First-principles data

Q: What does r²SCAN give for CaSiAs2 in Pna21?
A: The density is 3.73 g/cm³, the decomposition energy (negative if stable) is 69 meV per atom and the E_coh is 3.82 eV/atom.

Task: estimate the r²SCAN result for ZrSnTe3 in Fddd.
Answer: density 5.75 g/cm³, decomposition energy (negative if stable) 31 meV per atom and E_coh 3.87 eV/atom

Task: estimate the r²SCAN result for A15 Ti3Ir.
Answer: density 8.90 g/cm³, E_coh 5.91 eV/atom and N(EF) 0.941 per eV per atom

Task: estimate the r2SCAN+rVV10 result for orthorhombic Bi2SiO5 in Cmc21.
Answer: density 7.97 g/cm³, decomposition energy (negative if stable) 2 meV per atom and E_coh 5.07 eV/atom

Task: estimate the r²SCAN result for scheelite LaNbO4.
Answer: density 5.79 g/cm³, decomposition energy (negative if stable) -82 meV per atom and E_coh 7.03 eV/atom
Experimentally, LaNbO4 (monoclinic, C2/c) has a density of 5.906 g/cm³ (powder, X-ray density, XRD unit cell).

Task: estimate the r²SCAN result for Sc2Mg14N3 in P-3m1.
Answer: density 2.16 g/cm³, decomposition energy (negative if stable) 25 meV per atom, E_coh 3.00 eV/atom and N(EF) 0.26 per eV per atom

Task: estimate the r²SCAN result for Sr8Ni7H24 in P-3m1.
Answer: density 4.80 g/cm³, decomposition energy (negative if stable) 35 meV per atom, E_coh 3.10 eV/atom and N(EF) 0.20 per eV per atom

Task: estimate the r²SCAN result for Ba2C12HF in P-6m2.
Answer: density 3.99 g/cm³ and decomposition energy (negative if stable) 5 meV per atom

Q: What does r2SCAN+rVV10 give for AgAl3Sb2Te2 in P-4m2?
A: The density is 4.80 g/cm³, the decomposition energy (negative if stable) is 16 meV per atom and the E_coh is 3.43 eV/atom.

Q: What does r2SCAN+rVV10 give for 2H-WS2 in P63/mmc?
A: The density is 7.57 g/cm³, the decomposition energy (negative if stable) is -916 meV per atom and the E_coh is 5.77 eV/atom.
Measurements on it find a density of 7.5 g/cm³ (C7) and a cohesive energy of 5.71 eV per atom (heats of formation).

Task: estimate the r2SCAN+rVV10 result for ordered SiTe0.5S0.5 in P1.
Answer: density 3.44 g/cm³, decomposition energy (negative if stable) 78 meV per atom and E_coh 4.05 eV/atom

Q: What does r2SCAN+rVV10 give for TcTeSe in F-43m?
A: The density is 7.56 g/cm³, the decomposition energy (negative if stable) is -42 meV per atom and the E_coh is 4.44 eV/atom.

Q: What does r²SCAN give for Mo6ReIr in Pm-3?
A: The density is 12.84 g/cm³, the decomposition energy (negative if stable) is 41 meV per atom, the E_coh is 6.11 eV/atom and the N(EF) is 0.79 per eV per atom.

Q: What does revTPSS give for FeNiB2 in Pmc21?
A: The density is 7.37 g/cm³ and the N(EF) is 0.06 per eV per atom.

Q: What does r2SCAN+rVV10 give for NbO2I in Ama2?
A: The density is 5.41 g/cm³, the decomposition energy (negative if stable) is -20 meV per atom and the E_coh is 5.71 eV/atom.

Q: What does r²SCAN give for Mg2HfTiN4 in R-3m?
A: The density is 6.54 g/cm³, the decomposition energy (negative if stable) is 35 meV per atom and the E_coh is 5.79 eV/atom.

Task: estimate the r²SCAN result for KSc3Te4 in R-3m.
Answer: density 4.87 g/cm³, decomposition energy (negative if stable) -5 meV per atom, E_coh 4.16 eV/atom and N(EF) 0.37 per eV per atom

Task: estimate the r2SCAN+rVV10 result for Rb2ZrAs2 in P42/mcm.
Answer: density 3.79 g/cm³, decomposition energy (negative if stable) 83 meV per atom and E_coh 3.52 eV/atom

Q: What does r2SCAN+rVV10 give for TlIn3F6 in P4/mmm?
A: The density is 6.28 g/cm³, the decomposition energy (negative if stable) is 205 meV per atom, the E_coh is 3.67 eV/atom and the N(EF) is 0.19 per eV per atom.

Q: What does r²SCAN give for ordered Sn0.75Ge0.25 in Pna21?
A: The density is 5.57 g/cm³, the decomposition energy (negative if stable) is 38 meV per atom and the N(EF) is 0.01 per eV per atom.

Q: What does r2SCAN+rVV10 give for GaGeAs in P3m1?
A: The density is 5.32 g/cm³, the decomposition energy (negative if stable) is 19 meV per atom and the E_coh is 3.66 eV/atom.

Task: estimate the r²SCAN result for Mg3Mo5Rh4 in P4/mmm.
Answer: density 8.81 g/cm³, decomposition energy (negative if stable) 61 meV per atom, E_coh 4.83 eV/atom and N(EF) 0.60 per eV per atom

Task: estimate the r2SCAN+rVV10 result for MgIn2Se2S2 in P2/m.
Answer: density 5.08 g/cm³, decomposition energy (negative if stable) 83 meV per atom and E_coh 3.58 eV/atom

Q: What does r2SCAN+rVV10 give for KIn2Sb2 in R-3m?
A: The density is 4.84 g/cm³, the decomposition energy (negative if stable) is 52 meV per atom, the E_coh is 2.69 eV/atom and the N(EF) is 0.28 per eV per atom.